Simulation summary

Within hybrid DFT (HSE06), Ta₃In (space group Pm3̄n) is found to have a volume of 18.5 Å³/atom.
Mg3ZnO4 (space group Pmmm) (-1% uniaxial strain along [010]) was studied in DFT-LDA, where its volume equals 9.1 Å³/atom.
Within SOGGA, FeCoTe2 (space group P-3m1) is found to have a volume of 16.4 Å³/atom.
Within DFT (r2SCAN), YScIn₂N₄ (space group P2/m) ((001) biaxial strain, ε = -1.2%) is found to have a volume of 12.6 Å³/atom.